DFT results

Calculations on RbCuCdF₆ (Imma, No. 74) with r²SCAN yield a mh* along a of 3.8 m₀, a mh* along c of 4.7 m₀ and a mh* along b of 9.7 m₀.
With r²SCAN, we obtain for Ca2Rh3As (R-3m) an ε2^inter(0.5 eV) of 77, an ε2^inter(0.75 eV) of 42, an ε2^inter(1 eV) of 28, an ε2^inter(1.25 eV) of 32, an ε2^inter(1.5 eV) of 27 and an ε2^inter(2 eV) of 19.